Simulation summary

r²SCAN+rVV10 + spin-orbit coupling run on free-standing 2H-WS2 monolayer with Ga at the S site (remark: such values missed their lab check) finished: (-/2-) defect level above the top of the valence band = 2.31 eV, (-/2-) defect level below the bottom of the conduction band = -0.60 eV, CTL (-1/-2) w.r.t. vacuum = -3.41 eV
DD-r²SCAN run on monoclinic HfO2 (P21/c, #14), W_{Hf}–Vac_{Hf}, lowest-energy structure taken separately for each charge (remark: not checked against measurements) finished: (2-/3-) defect level above the top of the valence band = 4.29 eV, dε(-2/-3)/dP, referenced to the VBM = 16 meV/GPa, linear pressure coefficient of E_CBM − ε(-2/-3) = -8 meV/GPa
r²SCAN+rVV10 on r²SCAN geometries run on Ru atom dissolved interstitially in amorphous Ta2O5, energetically preferred site of each cell, arithmetic mean over cells (remark: not checked against measurements; a learned potential made the glass) finished: (4+/3+) defect level above the top of the valence band = 1.44 eV, (3+/2+) defect level above the top of the valence band = 2.01 eV, (2+/+) defect level above the top of the valence band = 2.48 eV, (+/0) defect level above the top of the valence band = 2.60 eV
dielectric-dependent range-separated hybrid r²SCAN run on N_Te defect in a free-standing GaTe monolayer (remark: such values missed their lab check) finished: (0/-) defect level above the top of the valence band = 1.17 eV, (0/-) defect level below the bottom of the conduction band = 1.67 eV, CTL (0/-1) w.r.t. vacuum = -4.92 eV
G0W0 from r²SCAN + r²SCAN relaxation energies run on rutile MgF2 (P42/mnm), Sb on Mg's site (remark: the host's gap may be too narrow; not converged with the cell's size; not checked against measurements) finished: (+/0) defect level above the top of the valence band = 8.46 eV, (0/-) defect level above the top of the valence band = 9.72 eV, (-/2-) defect level above the top of the valence band = 10.58 eV
hybrid DFT (HSE06) run on N_O defect in a-In-Ga-Zn-O with a cation ratio of In:Ga:Zn = 2:1:3, O site with d(O–Ga) = 1.78 Å and d(O–Zn) = 1.88, 1.97 Å in the defect-free cell (remark: a learned potential made the glass; not checked against measurements, and a related check on crystals missed; one site in one model) finished: (+/-) defect level above the top of the valence band = 1.91 eV
r²SCAN with HSE06 band edges run on diamond-cubic Ge (Fd-3m), interstitial B (remark: an unsure finite-size correction; a lower state may be missing; the guest may have taken a host atom's site; spin-orbit coupling matters here, and is left out; a charge may not be stable; this method missed its lab check) finished: (+/0) defect level above the top of the valence band = 0.45 eV, (+/0) defect level below the bottom of the conduction band = 0.31 eV
r²SCAN with HSE06 band edges run on ferroelectric LiTaO3 (R3c), Ti on Li's site (remark: less sure for a partly filled d or f shell; a charge may not be stable; the host's gap is unsure; this method missed its lab check) finished: (+/0) defect level above the top of the valence band = 4.87 eV, (+/0) defect level below the bottom of the conduction band = 0.57 eV, (0/-) defect level above the top of the valence band = 5.08 eV, (0/-) defect level below the bottom of the conduction band = 0.36 eV
DD-r²SCAN run on cubic diamond (C), Ag_{C}, lowest-energy structure taken separately for each charge (remark: the spin is unsure) finished: (+/0) defect level above the top of the valence band = 1.55 eV, dε(+1/0)/dP, referenced to the VBM = 3 meV/GPa, linear pressure coefficient of E_CBM − ε(+1/0) = 3 meV/GPa
r²SCAN+rVV10 + spin-orbit coupling run on free-standing 2H-MoTe2 monolayer with Sn at the Te site (remark: such values missed their lab check) finished: (-/2-) defect level above the top of the valence band = 1.36 eV, (-/2-) defect level below the bottom of the conduction band = -0.32 eV, CTL (-1/-2) w.r.t. vacuum = -3.59 eV
G0W0 from r²SCAN + r²SCAN relaxation energies run on Al7BN8 (Cm, #8), C_{N}, chemically ordered alloy, host site 2a with 1 B/3 Al coordination, d_avg = 1.83 Å (remark: an unsure finite-size correction; the host's gap may be too narrow; not converged with the cell's size; not checked against measurements) finished: (3+/2+) defect level above the top of the valence band = 1.03 eV
HSE06 + a hydrogenic model with r²SCAN's band mass run on bixbyite In2O3 (Ia-3), interstitial Li (remark: a lower state may be missing; the host's gap may be too narrow; this method missed its lab check) finished: (+/0) defect level above the top of the valence band = 2.58 eV, (+/0) defect level below the bottom of the conduction band = 0.03 eV